First-principles data

At the rev-vdW-DF2//r²SCAN+rVV10 level, (diisopropylamino)silane adsorbed on a full inhibitor layer of butanethiol (bound by BuSH → C4H9S* + ½ H2; 6.1 per nm²) on bare W(110) (1.48 nm² cell) (remark: not checked against measurements) shows a molecular adsorption energy (negative if bound) of -0.35 eV.
At the optB88-vdW//r²SCAN+rVV10 level, H2O adsorbed on a full inhibitor layer of butyl(dimethylamino)dimethylsilane (bound by SiMe2(nBu)(NMe2) → SiC8H20N* + ½ H2; 1.9 per nm²) on clean (0001) surface of ruthenium (surface cell area 1.57 nm²) (remark: r2SCAN+rVV10 missed its lab check on layers' densities and losses) shows a molecular adsorption energy (negative if bound) of -0.32 eV.
According to optB88-vdW//r²SCAN+rVV10, Mo(C6H6)2 adsorbed on TiN(111) covered by a complete O layer continuing the N sublattice, with H on one third of the O atoms (surface cell area 0.93 nm²) (remark: not checked against measurements; a structure isn't fully relaxed) has a molecular adsorption energy (negative if bound) of -1.11 eV.
At the rev-vdW-DF2//r²SCAN+rVV10 level, MoCl5 adsorbed on (3 OH + 1 H2O) per 4 top Ga atoms on GaN(0001) (surface cell area 1.05 nm²) (remark: not checked against measurements; a lower, reacted state exists; includes a surface proton's move; the polar slab has an unscreened field; the slab has a lower form) shows a molecular adsorption energy (negative if bound) of -1.69 eV.
According to ωB97M-V//r²SCAN+rVV10, tetrakis(dimethylamido)hafnium adsorbed on a full inhibitor layer of isopropanol (bound by iPrOH + OH* → C3H7O* + H2O; 5.0 per nm²), less one molecule per cell, on amorphous HfO2 with 6.7 OH per nm² (1.19 nm² cell) (remark: not checked against measurements; one patch of a glass that a learned potential made) has a molecular adsorption energy (negative if bound) of -0.81 eV.
At the r²SCAN+rVV10 level, HfCl4 adsorbed on a full inhibitor layer of pyridine (bound by pyridine → C5H4N* + ½ H2; 5.2 per nm²) on bare cubic TaN(100), distorted (1.54 nm² cell) (remark: not checked against measurements; its electronic state is in doubt; the ideal slab's distortion is peculiar to this cell; the reference layer relaxed to a lower form) shows a molecular adsorption energy (negative if bound) of -0.36 eV.
According to r²SCAN+rVV10, MoO2Cl2 adsorbed on a full inhibitor layer of (dimethylamino)dimethyl(3,3,3-trifluoropropyl)silane (bound by SiMe2(C2H4CF3)(NMe2) + H* → SiC5H10F3* + C2H7N; 2.1 per nm²) on amorphous SiO2 with 4.1 OH per nm² (1.45 nm² cell) (remark: not checked against measurements; one patch of a glass that a learned potential made; the slab has a lower form) has a molecular adsorption energy (negative if bound) of -0.55 eV.
According to optB88-vdW//r²SCAN+rVV10, HfCl4 adsorbed on a full inhibitor layer of aniline (bound by aniline + OH* → C6H6N* + H2O; 4.9 per nm²), less one molecule per cell, on hydroxylated w-ZnO(0001) with 5.6 bridging OH nm⁻² (surface cell area 1.44 nm²) (remark: not checked against measurements; the polar slab has an unscreened field) has a molecular adsorption energy (negative if bound) of -0.72 eV.
At the optB88-vdW//r²SCAN+rVV10 level, bis(ethylcyclopentadienyl)ruthenium adsorbed on a full inhibitor layer of butanethiol (bound by BuSH → C4H9S* + ½ H2; 5.0 per nm²) on 0.50 ML O/Mo(110) in the (2×1) phase (3-fold hollow sites) (surface cell area 1.82 nm²) (remark: not checked against measurements) shows a molecular adsorption energy (negative if bound) of -1.03 eV.
According to ωB97M-V//r²SCAN+rVV10, tetrakis(dimethylamido)hafnium adsorbed on a full inhibitor layer of (dimethylamino)trimethylsilane (bound by SiMe3(NMe2) + H* → SiC3H9* + C2H7N; 3.4 per nm²), less one molecule per cell, on OH- and H-passivated Si(100)-(2×1) with one of each on every dimer and the OH groups lined up on a single side of the row (surface cell area 1.18 nm²) (remark: not checked against measurements) has a molecular adsorption energy (negative if bound) of -0.94 eV.
At the ωB97M-V//r²SCAN+rVV10 level, H2 adsorbed on a full inhibitor layer of butyltrihydroxysilane (bound by Si(nBu)(OH)3 + OH* → SiC4H11O3* + H2O; 3.6 per nm²) on amorphous Al2O3 with 7.2×10¹⁴ OH/cm² (surface cell area 1.11 nm²) (remark: r2SCAN+rVV10 missed its lab check on layers' densities and losses; one patch of a glass that a learned potential made; the slab has a lower form) shows a molecular adsorption energy (negative if bound) of -0.04 eV.
At the rev-vdW-DF2//r²SCAN+rVV10 level, bis(ethylcyclopentadienyl)ruthenium adsorbed on a full inhibitor layer of octylphosphonic acid (bound by OctPO3H2 + NH2* → PC8H18O3* + NH3; 4.3 per nm²), less one molecule per cell, on amorphous Si3N4 with surface densities of 4.3 NH2 and 4.3 NH per nm² (surface cell area 1.16 nm²) (remark: not checked against measurements; one patch of a glass that a learned potential made; the reference layer relaxed to a lower form; the slab has a lower form) shows a molecular adsorption energy (negative if bound) of -0.55 eV.